Calculated properties

RbAgCdS2 (No. 13) / DFT-LDA / harmonic mean of the directional hole effective masses 0.906 mₑ
SrLaGaO4 (No. 107) / DFT (PBEsol) / harmonic mean of the directional hole effective masses 2.231 mₑ
Mg4SiGe3P2As6 (No. 1) / r2SCAN meta-GGA / harmonic mean of the directional hole effective masses 0.251 mₑ
half-Heusler TiPtGe (No. 216), +2.4% biaxial strain in the (110) plane / TASK / harmonic mean of the directional hole effective masses 0.548 mₑ
NaCu2VS4 (No. 111) / DFT-LDA (remark: doubtful) / harmonic mean of the directional hole effective masses 0.805 mₑ
C6H4Br2O2S (No. 7), +2% biaxial strain in the (001) plane, other dimensions held / rVV10 (remark: doubtful) / harmonic mean of the directional hole effective masses 4.306 mₑ
RbYIn2I6 (R3) / r²SCAN+rVV10 / harmonic mean of the directional hole effective masses 0.886 mₑ
W2Mo2Se3Te5 (No. 156), -3% biaxial strain in the (0001) plane / optB88-vdW (remark: doubtful) / harmonic mean of the directional hole effective masses 0.789 mₑ
BaZnGe2O6 (No. 148) / HSE06 hybrid DFT (remark: doubtful) / harmonic mean of the directional hole effective masses 1.952 mₑ
C6Al2Cl10N2S4 (P-1), at 2 GPa / BEEF-vdW / harmonic mean of the directional hole effective masses 3.373 mₑ
K4AuCuAsP (No. 8), at 2 GPa / DFT (PBEsol) (remark: doubtful) / harmonic mean of the directional hole effective masses 2.092 mₑ
Cd4ScAlO7 (No. 194) / DFT (PBEsol) / harmonic mean of the directional hole effective masses 4.178 mₑ